First-principles data

At the DFT-r2SCAN level, Ga diffusion by exchange with a vacancy in RuTi in Pm3̄m (substitutional on the Ti site, paired with a Ti vacancy, chemical potentials limited by the elemental phases or spontaneous vacancy formation, competing compounds neglected) (remark: this method missed its lab check; an upper bound; diffusion in real samples may be far faster) shows a diffusion activation energy at the equilibrium vacancy concentration under Ru-rich conditions of 4.98 eV and a diffusion activation energy at the equilibrium vacancy concentration under Ti-rich conditions of 6.68 eV.
According to r2SCAN+rVV10//rev-vdW-DF2, BH₃* → BH₂* + H* on Ru(0001) precovered with 23.6 B/nm² (supercell area of 1.02 nm²) (remark: the same calculation in rev-vdW-DF2 missed its lab check on clean surfaces' barriers; the surface itself rearranges; the layer rearranges into a lower form than its reference; the layer has a lower arrangement that the search missed; the saddle has no imaginary mode on a rigid slab; counts from the reactant's rearranged layer; the top may be too high, as its layer is in a higher form than the reactant's; the search may have missed a lower arrangement of the layer) has an energy barrier for the surface reaction from the adsorbed initial state of 0.45 eV.
At the DD-r2SCAN level, Au on Ti's site in rutile TiO2 in P42/mnm (net spin 1 μB at charge 0 and 0 μB at charge -1, in a metastable form at charge 0 and -1) (remark: one charge is never the lowest (negative U); depends on the cell's size; a lower state was found; such values missed their lab check) shows an emission FWHM at 0 K for electron capture in charge state 0 of 0.51 eV.
At the B2GP-PLYP-D3(BJ)//ωB97X-D3(BJ) level, gaseous Ti(vinyl)(NMe2)3 (name: tris(dimethylamido)(vinyl)titanium) (remark: not checked against measurements) shows an IE_v of 7.83 eV, an adiabatic ionization energy (rearranged cation) of 7.01 eV, an adiabatic electron affinity of 0.21 eV and an anion vertical electron detachment energy (VEDE) of 0.72 eV.
At the rev-vdW-DF2 level, H2O adsorbed on Mo(110) precovered with 1.8 CH2CHCHCH2 per nm² (1.12 nm² cell) (remark: the layer has a lower arrangement that the search missed) shows a Bader net charge Q_ads of -0.06 e, an adsorbate-induced work function change of -0.23 eV and a highest harmonic vibrational frequency of the adsorbate of 3535 1/cm.
At the DFT-PBEsol level, monoclinic P21/c ZrO₂ with 12.5% cation-site Gd doping and 3.12% of O sites vacant for charge compensation (epitaxial constraint: polar phase (001), biaxial strain +2%, orientation of lowest energy for this phase, 1 SQS, Zr₂₈Gd₄O₆₂) (remark: not checked against measurements) shows an orientationally averaged static dielectric constant, clamped cell of 20.5, a clamped static ε⊥ with the long axis and the twofold axis in-plane of 22.9, a ⟨ε∞⟩ of 5.13, a smallest principal component of the clamped static dielectric tensor of 17.9, a median principal value of the static relative permittivity tensor, constant strain of 20.9 and a largest principal low-frequency dielectric constant, clamped (fixed strain) of 22.9.
According to DFT-PBEsol, Y at the coincidence boundary between Mo (001) and TiN (001) (solute coverage 1 atom per 0.79 nm², 8:9 coincidence cell, 45° rotation, TiN strained -0.7% and -0.7%) (remark: not checked against measurements; an idealized interface, with no sites tried inside the TiN) has a ΔE_seg for the most stable segregation site, bulk Mo substitutional reference (negative = attractive) of -2.47 eV.
According to rev-vdW-DF2, CH₄ on the θ-CuAl₂(101) surface terminated by Al and Cu (remark: this method missed its lab check) has a surface binding energy of the adsorbate, Eb (negative if bound) of -0.12 eV.
According to RPBE on rescaled rev-vdW-DF2 geometries, γ-TiAl(110), Al termination, with H in a subsurface interstitial site (indices of the four-atom cell, the most weakly bound atom of an adsorbed layer of 10.2 H atoms/nm² (7 per cell), with the others left on the surface, most stable site up to 2.15 Å deep) (remark: the same calculation in rev-vdW-DF2 missed its lab check on pure metals) has a relative energy vs. surface H of 0.38 eV.
According to RPBE on r2SCAN+rVV10 geometries, a zero-bias junction of FE Hf₀.₅Zr₀.₅O₂(001) (Pca2_1) with Ti-terminated TiN(111) on both sides (8 cation planes thick, ordered alloy, rock-salt TiN strained to fit the film, abrupt single-domain model, polarization counted from cubic fluorite, with 1/2 N added for each outermost cation at its top interface, at the bottom electrode) (remark: the same calculation in r2SCAN+rVV10 missed its lab check; a band edge is near the Fermi level in r2SCAN+rVV10, so carriers may spill into the film; electrons in the film probably pin an interface's barrier; includes any change in the interface's bonding) has a ΔφBn on switching P from pointing toward the electrode to pointing away from it of 0.44 eV.
According to DFT-PBEsol, random substitution of zirconium by silicon in Zr₂Si in I4/mcm (6.2 defects per 100 lattice sites, i.e. 9% of the Zr sublattice) has a r.m.s. atomic displacement √⟨u²⟩ relative to the lattice sites of 0.11 Å and a largest principal strain against the perfect crystal at equal volume, in any cell, uncertain by up to 2 points of 1.2 %.
According to DFT-r2SCAN, an In atom (with a share of the trapped electrons; neighbours O at 2.13, 2.19, 2.21 and 2.24 Å; nearest metal In at 2.87 Å; 4.19 Å from the defect) at interstitial H (charge -1; as a hydroxyl; nearest metals In at 2.5 Å, In at 2.5 Å, Zn at 2.5 Å, In at 2.8 Å and In at 3.0 Å) in amorphous multicomponent oxide with In, Ga and Zn cations in a mole ratio of 4:1:1 (remark: not checked against measurements; a learned potential made the glass; metals trap two of the electrons, and in HSE06 such forms are almost never as stable as charge +1; includes a lasting rearrangement of the glass; without the cell's charged background, about 0.2 eV higher per unit of positive charge; with the core hole its sign may differ) has an initial-state ΔBE(In 1s) vs. the In mean in the defect-free film of 0.57 eV and an initial-state In 1s core-level shift (CLS) from the same atom's binding energy in the pristine structure of 0.51 eV.
According to DFT-HSE06, Zr on Al's site next to a vacancy of N in wurtzite AlN in P63mc (charge +1, spin 1/2, about Cs symmetry, nucleus: Zr with 4 N at 2.04 to 2.79 Å, part of the defect and with the most spin) (remark: hardly checked against measurements for such a metal; much of the isotropic part may be the PAW potential's error; the isotropic part is numerically unsure by about 3 MHz; the orbital term is left out, and may be large; the isotropic part lacks core polarization) has a zirconium-91 principal hyperfine coupling (smallest in magnitude) of -4.06 MHz, an A(⁹¹Zr) principal value (middle in magnitude) of 25.3 MHz and a zirconium-91 principal hyperfine coupling (largest in magnitude) of 61.7 MHz.
At the DFT-r2SCAN level, a complex of Ca on the Al site and Mg on the Al site in α-Al₂O₃ (most stable configuration of each charge state) (remark: the pair may not be bound; not checked against measurements) shows a P_min (q = -2, EF at VBM), lowest principal value of the elastic dipole tensor Pij (P > 0 for expansion) of 10.3 eV, an elastic dipole P_mid (intermediate eigenvalue, positive for outward expansion of the crystal), charge -2, EF = VBM of 36.4 eV and a largest eigenvalue of the defect force-dipole tensor at charge -2, with the Fermi level at the valence band edge (positive when the defect expands the lattice) of 38.2 eV.
According to RPBE on r2SCAN geometries, Cr diffusion by exchange with a vacancy in TaSi₂ in P6₂22 (replacing tantalum, with a tantalum-site vacancy as its partner) (remark: the same calculation in r2SCAN missed its lab check; an upper bound; a lower path may be missing) has an activation energy for diffusion with a frozen-in vacancy concentration of 5.22 eV.
At the r2SCAN+rVV10 level, the band of the Si-O stretch of OH bonded to Si (mixed with the motion of the slab's own bonds; 3 modes per cell) at the reacting site before the step Hf-O-H* + ZnEt2 → Hf-O-ZnEt* + C2H6 (earlier: HfCl4 binds at O-H and loses Cl as HCl, then H2O replaces the grafted group's Cl with OH, releasing HCl (three times)) on α-cristobalite SiO₂(101) with a single-silanol density of 4.9 nm⁻² (1.6 nm² surface cell) (remark: such values missed their lab check in r2SCAN+rVV10) shows an intensity-weighted harmonic frequency ΣI_iω_i/ΣI_i of 952 1/cm and a harmonic wavenumber after deuteration (H → D) of 947 1/cm.
At the r2SCAN ΔSCF on r2SCAN+rVV10 geometries level, a Cl atom (bonded to Si; 1.9 Å above the adsorbate-free surface's top heavy atom) of intact adsorbed SiCl4 on clean monoclinic ZrO₂(1̄11) slab (adsorbate coverage of 0.75 per nm²) (remark: its lab check passed, but had no case like this; at best metastable, as a reacted form is lower) shows an EB(Cl 2p3/2) (adsorbate-free surface E_vac = 0, calibrated to one experimental line) of 204.08 eV.
According to r2SCAN+rVV10, ZrO₂ in the antipolar Pbca structure, dual-substituted on the cation sublattice with 6.25% Al and 6.25% Ta (epitaxial constraint: polar phase (001), biaxial strain 0%, orientation of lowest energy for this phase, 1 SQS, Zr₂₈Al₂Ta₂O₆₄) has an effective coordination number (ECN) of O of 3.4 and an average bond distance of O to its bonded neighbors of 2.125 Å.
According to PBEsol ΔSCF on r2SCAN+rVV10 geometries, a surface Si atom (bonded to Si and 2 Ge, and to C of the adsorbate; 1.5 Å below the adsorbate-free surface's top heavy atom) beside reacted AlEt3 (split into C4H11AlO (with OH from the slab, with no bond to the surface) and C2H5 (on Si)) on dimerized (100) face of Si₀.₅Ge₀.₅, each dimer carrying OH on its silicon atom and H on its germanium atom, with the OH groups zigzagging from side to side along the row (adsorbate coverage of 0.82 per nm²) (remark: its lab check passed, but had no case like this; one random arrangement of the alloy; other products may be lower) has an EB(Si 2p3/2) (adsorbate-free surface E_vac = 0, calibrated to one experimental line) of 103.98 eV and a Si 2p3/2 relative binding energy (substrate line set to zero) of 0.22 eV.
According to PBEsol ΔSCF on r2SCAN+rVV10 geometries, a Hf atom (in C8H18HfO2; bonded to 2 O, and to 3 O of the surface) of the adsorbed product of the step O-H* + O-Hf(OtBu)3* → (O)2Hf(OtBu)2* + tBuOH (earlier: Hf(OtBu)4 binds at O-H and loses OtBu as tBuOH) on hydroxylated (1̄11) surface of monoclinic HfO₂ with 2.3 terminal and 2.3 bridging OH groups per nm² (adsorbate coverage of 0.76 per nm²) (remark: its lab check passed, but had no case like this; its calibration, in a metal, may not carry over; the product may have lower forms; less sure for a transition metal in a compound) has an EB(Hf 4f7/2) (adsorbate-free surface E_vac = 0, calibrated to one experimental line) of 20.66 eV.
At the HSE06-D3(BJ) on r2SCAN+rVV10 geometries level, one S atom on free-standing graphene with a trivacancy (at the transition state for permeation) (remark: bonds of the sheet break open; the top is a crossing of two spin states, not a saddle) shows a net magnetic moment of 2 Bohr magnetons.
At the HSE06 on r2SCAN geometries level, an In atom (bonded to 5 O; 2.71 Å from the defect) at interstitial H (charge +1; as a hydroxyl; nearest metals In at 2.6 Å, In at 2.7 Å, In at 2.8 Å, In at 2.9 Å and Ga at 3.1 Å) in amorphous multicomponent oxide with In, Ga and Zn cations in a mole ratio of 4:2:3 (remark: such values missed their lab check, which had only other elements; a learned potential made the glass) shows a ¹¹⁵In C_Q of 224 MHz.
At the PBE0-D3(BJ) on r2SCAN+rVV10 geometries level, the reaction Si-N + H2 → Si-H + H-N of one molecule with one Si-N bond in glassy Si₄O₅N₂ (for one 1.84 Å Si–N bond giving a low transition state and a low product, where the attacked Si has 3 O and 1 N nearest neighbours and the leaving N has 3 Si at 110° and 142° to the bond) (remark: a learned potential made the glass) shows a theoretical zone-centre energy gap of the cell prior to the molecule's arrival of 6.07 eV, a theoretical Γ–Γ gap of the periodic cell at the reactant-complex geometry of 6.16 eV, a theoretical electronic gap of the cell at k = 0 in the transition state (TS) of 5.48 eV and a theoretical Γ-point electronic gap of the cell in the reaction's final state of 6.46 eV.
According to DD-r2SCAN, Ti on Hf's site in HfZrO4 in Pc (net spin 1 μB at charge -1 and 2 μB at charge -2) (remark: such barriers missed their lab check, and real ones can be far lower) has an electron capture barrier from Marcus theory (initial charge state -1) of 0.00 eV.